First-principles data

the reaction Ir(C2H4)(Cp)* → Ir(C2H4)* + (Cp)* on Ir(211) was studied in r²SCAN+rVV10//rev-vdW-DF2 (remark: this method puts whole depositions too far uphill), where its reaction energy (each species adsorbed separately) equals -1.07 eV.

The reaction O-H* + SiH2(NEt2)2 → O-SiH(NEt2)2* + H2 (SiH2(NEt2)2 = bis(diethylamino)silane) on a-SiO₂ with an OH site density of 4.1 sites/nm² (A = 1.45 nm² per cell) was studied in HSE06-D3(BJ)//r²SCAN+rVV10 (remark: r2SCAN+rVV10 missed its lab check on barriers; one patch of a glass that a learned potential made; the slab has a lower form), where its transition-state energy (relative to the separated reactants) equals 0.17 eV.

A Zn atom (neighbours O at 1.93, 1.97 and 1.98 Å; nearest metal In at 3.01 Å; 1.7 Å from the defect) at an O vacancy (charge +1; the missing O was bonded to 3 In and 1 Zn; nearest metals Zn at 1.7 Å, In at 2.1 Å, In at 2.4 Å, In at 2.7 Å and In at 3.4 Å) in amorphous InGaZnO_x (In/Ga/Zn molar ratio 3/1/2) was studied in DFT-r2SCAN (remark: a learned potential made the glass; it may ionize in a larger cell; this form is never the stable one in HSE06), where its net s spin on the atom (in its PAW sphere) equals 0.018 electrons, its net p spin on the atom (in its PAW sphere) equals 0.024 electrons and its net d spin on the atom (in its PAW sphere) equals 0.012 electrons.

Within rev-vdW-DF2, F/MoSi₂(101̄1) (atomic adlayer, Si-terminated hexagonal-phase substrate) (in-plane cell area 1.07 nm²) (remark: not checked against measurements; the surface itself rearranges) is found to have a mean formation energy per adsorbate (3.7 per nm², against F2(g)) of -3.94 eV, a mean formation energy per adsorbate (7.5 per nm², against F2(g)) of -3.97 eV and a mean formation energy per adsorbate (11.2 per nm², against F2(g)) of -3.97 eV.

Within DFT-r2SCAN, beta-Ga₂O₃ (C2/m) containing 1.6×10²¹ germanium atoms per cubic centimeter in place of 4.17% of its gallium atoms (neutral dopant in a periodic supercell, site coordinated by 4 O, undoped r2SCAN lattice parameters, C_s site symmetry, without SOC) (remark: not checked against measurements; another form is close in energy, and other methods may prefer it) is found to have a dopant scattering potential for electrons (rms matrix element times cell volume, between states 0.67 Å⁻¹ apart and 1.21 eV from the band edge) of 66 eV Å³.

One impact of a neutral 50 eV Ar atom on clean Si(100) (p(2×2), buckled dimers) (incident at 55° from the normal, on a line that passes 0.80 Å from Si at the top and 1.31 Å from Si 1.4 Å below the top, slab at 0 K, depths below the host's highest atom, negative above it) was studied in r²SCAN molecular dynamics (remark: one trajectory, not a mean), where its kinetic energy of the slab (at 23.5 fs) equals 19.34 eV, its kinetic energy of the slab (at 30.1 fs) equals 22.55 eV, its kinetic energy of the slab (at 49 fs) equals 13.84 eV, its kinetic energy of the slab (at 68.2 fs) equals 18.47 eV, its kinetic energy of the slab (at 93.7 fs) equals 8.76 eV and its kinetic energy of the slab (at 112.8 fs) equals 6.28 eV.

P at the (11-23)[1-100] symmetric tilt grain boundary in hcp Ru (one solute atom per 0.83 nm²) was studied in DFT-PBEsol (remark: only its sign in r2SCAN was checked against measurements), where its Rice-Wang change in the work of separation per solute atom (negative if embrittling) (solute at its most stable site on either fracture surface) equals -1.51 eV.

A Ni interstitial defect in 4H-carborundum (4H polytype, neutral, 1e20 defects/cm³, 300 K, relaxation-time approximation) was studied in PBEsol (partly with r²SCAN force constants) + T-matrix and Boltzmann transport (remark: the same calculation in r2SCAN missed its lab check; from a small supercell, whose images affect the defect strongly), where its phonon frequency (below which 50% of the heat is carried) equals 2.6 THz and its phonon mean free path (below which 50% of the heat is carried) equals 810 nm.

The reaction [C6H6N]* + Mo(PhEt)2 → [C6H6N]Mo(PhEt)* + PhEt (Mo(PhEt)2 = bis(ethylbenzene)molybdenum) at a full inhibitor layer of aniline (bound by aniline + OH* → C6H6N* + H2O; 4.5 per nm²), less one molecule per cell, on a-Al₂O₃ with an OH site density of 7.2 sites/nm² (1.11 nm² surface unit cell, gas-phase pressure of 10 Pa) was studied in transition-state theory on r²SCAN+rVV10 (remark: not checked against measurements; from a constrained structure, not a true saddle; one patch of a glass that a learned potential made; the constraint may raise the top; the slab has a lower form; with estimated vibrations), where its Arrhenius activation energy of the reaction from the adsorbed state (250 °C) equals 3.86 eV, its log10 of the prefactor of the reaction from the adsorbed state in s⁻¹ (250 °C) equals 12.2, its log10 of the rate constant of the reaction from the adsorbed state in s⁻¹ (250 °C) equals -25.0 and its log10 of the reaction probability per collision (250 °C) equals -36.0.

Within r²SCAN + Boltzmann transport with a constant relaxation time, 1T-titanium(IV) selenide (r2SCAN-optimized geometry) (remark: this method missed its lab check on Hall coefficients for a constant mean free path; without dispersion, so weakly bound layers or chains may lie too far apart; it has a gap, or nearly one, in some functional, so may be no metal; the lattice has imaginary phonons at 295 K in one or more functionals; the mean Hall coefficient's sign depends on the scattering that is assumed; so anisotropic that a polycrystal's value can lie far from the mean) is found to have an ordinary weak-field Hall coefficient at 295 K (negative if electron-like) (field along a) of -41.0 ×10⁻¹⁰ m³/C, an ordinary weak-field Hall coefficient at 295 K (negative if electron-like) (field along c) of 143 ×10⁻¹⁰ m³/C and an ordinary weak-field Hall coefficient at 295 K (negative if electron-like) (averaged over directions) of 20.1 ×10⁻¹⁰ m³/C.

The reaction MoCl5 → MoCl4* + Cl* at a full inhibitor layer of butanethiol (bound by BuSH + OH* → C4H9S* + H2O; 3.3 per nm²) on amorphous HfO2 with 6.7 OH per nm² (1.19 nm² cell) was studied in r²SCAN+rVV10 (remark: not checked against measurements; from a constrained structure, not a true saddle; one patch of a glass that a learned potential made), where its transition-state energy (relative to the separated reactants) equals -0.32 eV, its activation barrier (from the adsorbed state) equals 1.31 eV and its shift of the transition-state energy by the inhibitor (inhibited less uninhibited surface, each at its best site) equals 2.26 eV.

Within DFT-r2SCAN, the Σ43 (335)[1-10] symmetric tilt grain boundary in rock-salt TiC (remark: not checked against measurements) is found to have a work of separation to the crystal's plain, relaxed faces of 7.45 J/m² and a work of cleaving the perfect crystal on the boundary's planes of 9.54 J/m².

the molecular O₂ interstitial defect in a-InGaZnO₄ (charge -1, as a superoxide ion, with O bonded to Ga at 2.01 Å, Zn at 2.42 Å, and O bonded to Zn at 2.26 Å, In at 2.36 Å) was studied in DFT-r2SCAN (remark: a learned potential made the glass), where its O-O bond length equals 1.321 Å, its highest harmonic wavenumber of the defect's atoms, with the host held equals 1175 cm-1 and its mean Bader charge of that O equals -0.41 e.

A full inhibitor layer of pyridine (bound by pyridine + H* → C5H6N*) on a-TiO₂ with an OH site density of 4.1 sites/nm² (1.4 molecules per nm² in a 1.46 nm² surface cell) was studied in r²SCAN+rVV10 (remark: one more molecule would fit; one patch of a glass that a learned potential made), where its diameter of the widest opening once the most weakly held molecule is removed equals 7.6 Å, its fraction of the surface covered by the molecules' van der Waals spheres equals 0.37, its diameter of the widest opening equals 6.5 Å and its mean height of the molecules' top atoms above the surface equals 1.5 Å.

the reaction Ru(dmbd)* → Ru* + dmbd* on Al-terminated RuAl(100) (dmbd: 2,3-dimethylbutadiene) was studied in harmonic transition-state theory on optB88-vdW//rev-vdW-DF2 (remark: the same calculation in rev-vdW-DF2 missed its lab check on barriers; DFT didn't follow the whole path), where its log10 of the forward rate constant in s⁻¹ (200 °C) equals -0.9, its log10 of the forward rate constant in s⁻¹ (300 °C) equals 1.3, its log10 of the forward rate constant in s⁻¹ (400 °C) equals 2.9 and its log10 of the backward rate constant in s⁻¹ (300 °C, per site at unit coverages) equals 6.3.

a Si vacancy with added 4 H near the interface of nitrided SiO2 on 4H-SiC(11-20) (2.2 Å into the 4H-SiC from interface 1) was studied in HISS (remark: one site in one model; shallow levels aren't counted), where its stable charge across the gap of 4H-SiC equals 0.00 e.

gaseous YCp2(OMe) was studied in PBE0-D3(BJ), where its shortest Y-C distance (centre to ligand) equals 2.634 Å, its longest Y-C distance (centre to ligand) equals 2.665 Å, its Y-O distance (centre to ligand) equals 2.014 Å, its intrinsic atomic orbital charge on the central Y equals 1.31 e and its Bader charge on the central Y equals 2.04 e.

Within DFT-r2SCAN, cleavage along a (111) plane doped with S at Al sites in cubic Al (aluminium) [Fm3̄m] (1 S per 4 primitive in-plane unit cells (planar density 3.63 × 10¹⁴ cm⁻²), electrically neutral cell, fracture plane between layers initially 2.30 Å apart) is found to have a traction (at a rigid opening of 2.2 Å) of 1.84 GPa.

Within DFT-HSE06, W-site Pb in 2H-tungsten disulphide [P6₃/mmc] (Δμ_i = 0 for all elements, relative to the elemental phases) (remark: a lower state may be missing; a hybrid suits this metal reservoir poorly; not checked against measurements) is found to have a formation energy with Fermi level at valence band top (charge 0) of 7.35 eV.

Ru/Si-terminated CsCl-type RuSi(110) with one Ru atom replaced by Ta at a depth of 4.2 Å was studied in BEEF-vdW on rescaled rev-vdW-DF2 geometries (remark: the same calculation in rev-vdW-DF2 missed its lab check on pure metals), where its substitution energy (Ta taken from solid Ta, Ru returned to solid Ru) equals 1.95 eV.

wurtzite GaN co-doped with Ca (16.7% of cation sites) and Ti (16.7% of cation sites) ((0001) epitaxial film, +2% biaxial strain, alloy modeled by one Ga₃₂Ca₈Ti₈N₄₈ SQS) was studied in r²SCAN+rVV10 (remark: not checked against measurements), where its lattice constant a equals 3.366 Å and its lattice constant c equals 5.148 Å.

The reaction Si (adatom) + In (top layer) → Si (top layer) + In (adatom) (incorporation of an adatom) on clean InN(11-20) (1.40 nm² cell) was studied in HSE06-D3(BJ)//r²SCAN+rVV10 (remark: not checked against measurements; includes a rearrangement of the surface), where its incorporation energy (negative if favourable) equals -3.27 eV.

Within DFT-r2SCAN, a Zn atom (bonded to 4 O; 2.41 Å from the defect) at interstitial H (charge -1; as H on metal; nearest metals Zn at 1.6 Å, Zn at 1.7 Å, Zn at 2.4 Å, Zn at 2.6 Å and Zn at 3.1 Å) in amorphous ternary oxide containing indium and zinc in a mole ratio of 1 to 5 (remark: such values missed their lab check; a learned potential made the glass; usually not the lowest form at this charge) is found to have a quadrupole coupling C_Q of ⁶⁷Zn of 32.6 MHz and a field-gradient asymmetry η of 0.42.

Within harmonic transition-state theory on r²SCAN+rVV10//rev-vdW-DF2, the reaction COH* → CO* + H* on Si-terminated NbSi2(10-12) (remark: the same calculation in rev-vdW-DF2 missed its lab check on barriers) is found to have a log10 of the forward rate constant in s⁻¹ (200 °C) of 8.8, a log10 of the forward rate constant in s⁻¹ (300 °C) of 9.5, a log10 of the forward rate constant in s⁻¹ (400 °C) of 10.0 and a log10 of the backward rate constant in s⁻¹ (300 °C, per site at unit coverages) of -0.4.